## O interstitial defect in a low-density amorphous InGaZnO4 network (5.53 g cm⁻³), site whose q = 0 relaxed structure is a peroxide, cation distances 1.96 Å (Zn) and 2.13 Å (In) for one O, 2.18, 2.24 and 2.33 Å (all In) for the other
HSE06 results
remark: a learned potential made the glass; not checked against measurements, and a related check on crystals missed; a single hole may be bound too weakly; one site in one model; includes a lasting rearrangement of the glass
transition level below conduction band (0/-1): 0.46 eV
transition level above valence band (0/-1): 2.10 eV

## bare W(110), F atom (bonded to 3 W of the surface) of reacted CF2 (split into CF (on W) and F (on W)), coverage 0.88 per nm²
PBEsol ΔSCF on r2SCAN+rVV10 geometries results
remark: not checked against measurements; other products may be lower
core-level F 1s binding-energy shift (relative to F bonded to C in gaseous CF2, after adding the adsorbate-free surface's work function): -5.66 eV

## GaAs (gallium arsenide) [F-43m, no. 216], ordered alloy formed by replacing 1 out of every 4 As atoms with P, neutral Ga4As3P supercell, space group P-43m
r2SCAN results
remark: good to about 1 Å³
volume change per P atom (from the pure host): -5.3 Å³

## monoclinic hafnium oxide, Ba–Sn defect pair (Ba_Hf–Sn_Hf), charge -1, spin 1/2, about C1 symmetry, nucleus: Sn with 6 O at 1.99 to 2.15 Å, part of the defect, 2.91 Å from the atom with the most spin
HSE06 results
remark: the isotropic part lacks core polarization
principal ¹¹⁹Sn hyperfine value (smallest in size): 104 MHz
principal ¹¹⁹Sn hyperfine value (middle in size): 106 MHz
principal ¹¹⁹Sn hyperfine value (largest in size): 118 MHz